DFT results

* wurtzite AlN [P63mc], Y on Al's site next to a vacancy of Al, net spin 2 μB at charge +1 and 3 μB at charge 0, in a metastable form at charge +1: HISS (remark: the same atoms are lower as another defect; may be a broken-symmetry spin state; the spin is unsure; such values missed their lab check) vertical emission energy if radiative (electron capture at charge +1) 4.54 eV, vertical photoionization energy (electron release from charge 0) 6.23 eV, vertical emission energy if radiative (hole capture at charge 0) 0.39 eV, vertical photoionization energy (hole release from charge +1) 2.08 eV
* vacuum-separated HfO2 (111) slab containing 5 cation layers and constructed from the monoclinic structure (space group P21/c), H2O coverage of 6 per 49 Å² on each side: LDA on r²SCAN+rVV10 geometries (remark: not checked against measurements) energy relative to the bulk monoclinic (P21/c) phase and free H2O at 0 K -385.1 meV per cation
* amorphous In-Ga oxide (In:Ga = 1:1), O atom (bonded to 3 In; 3.65 Å from the defect) at interstitial H (charge +1; as a hydroxyl; nearest metals Ga at 2.4 Å, Ga at 2.5 Å, In at 2.5 Å, In at 2.6 Å and Ga at 3.1 Å): DFT-r2SCAN (remark: such values missed their lab check; a learned potential made the glass) quadrupole coupling C_Q of ¹⁷O 4.72 MHz, field-gradient asymmetry η 0.47
* gas-phase dissociative electron attachment e⁻ + PH2(SiMe3) → PH(SiMe3) + H⁻: r²SCAN-D4//ωB97X-D3(BJ) (remark: not checked against measurements) thermochemical threshold energy at 0 K 2.67 eV